DFT results

compound & symmetry & system & theory & calculated band gap [eV] \\
\hline
Sr$_{2}$Zn$_{3}$O$_{5}$(0 1 0) surface & Immm & 8.4-Å-thick slab & r2SCAN meta-GGA & 1.9 \\
Y$_{3}$PSb$_{2}$ & Fmmm & - & WC & 0.0 \\
RuPdO$_{4}$ & - & (010) slab, approximately 10 Å in thickness, {110}-oriented with respect to the parent tetragonal axes & PBEsol+DMFT & 0.0 \\
LiYS$_{2}$(1 1 0) surface & I4$_{1}$/amd & 9.5-Å-thick slab & HSE06 hybrid DFT & 2.7 \\